[PBE+D3(BJ)] SnZrS4 (P2/m), free-standing 2D crystal, 2 layers: E_vac − E_VBM = 6.56 eV
[GGA-PBEsol] AlGaS3(010) slab (Cm), 7.2 Å film: E_vac − E_VBM = 5.55 eV